First-principles data

Cr1 I6 K1 Rb2 [P-3m1] by SevenNet-l3i5 (machine-learned potential) => stiffness matrix element C44 1.18 GPa, Poisson's ratio (Hill) 0.292
C1 Cr1 Ga1 Zr1 [P3m1] by MACE-MPA-0 (machine-learned potential) => stiffness matrix element C44 82.84 GPa, Poisson's ratio (Hill) 0.273, longitudinal wave velocity of the polycrystalline aggregate 5.779 km s⁻¹, shear sound speed (polycrystalline) 3.231 km s⁻¹, Debye temperature from elastic constants 446.0 K
Ir1 Ni8 [I4/mmm] by SevenNet-l3i5 (machine-learned potential) => stiffness matrix element C44 122.4 GPa, Poisson's ratio (Hill) 0.337, longitudinal wave velocity of the polycrystalline aggregate 5.715 km s⁻¹, shear sound speed (polycrystalline) 2.836 km s⁻¹, Debye temperature from elastic constants 423.1 K
Fe1 P2 Ru1 Sr1 [I-4m2] by PET-OMat-S (machine-learned potential) => stiffness matrix element C44 33.34 GPa, Poisson's ratio (Hill) 0.262, longitudinal wave velocity of the polycrystalline aggregate 4.954 km s⁻¹, shear sound speed (polycrystalline) 2.812 km s⁻¹, Debye temperature from elastic constants 357.1 K